Simulation summary

* α-cristobalite SiO2(101) with 4.9 single silanols per nm², band of the Si-O stretch of O bonded to Ge and Si (mixed with the Ge-O stretch of O bonded to Ge and Si; one mode per cell) at the reacting site after the step Ge-O-H* + HfCl4 → Ge-O-HfCl3* + HCl (earlier: GeCl4 binds at O-H and loses Cl as HCl, then H2O replaces the grafted group's Cl with OH, releasing HCl (three times)), 1.6 nm² cell: GGA-PBEsol (remark: such values missed their lab check in r2SCAN+rVV10; the product may have lower forms) harmonic frequency 995 cm-1